| crystal | space group | functional | shear modulus (Hill average) [GPa] | Young's modulus (Hill average) [GPa] | Poisson's ratio (Hill average) | longitudinal speed of sound in a polycrystal [km/s] | transverse speed of sound in a polycrystal [km/s] | elastic Debye temperature [K] |
|---|---|---|---|---|---|---|---|---|
| CoPt6Ni5 | No. 65 | EAM (force field) | 58.04 | 159.9 | 0.377 | 4.205 | 1.867 | 269.2 |